Computed values

At the r2SCAN+rVV10 level, bcc W(110) on a CuInSe2(101) substrate (remark: this method failed a lab check: work of separation) shows a work of separation per unit area of 2.50 J/m^2.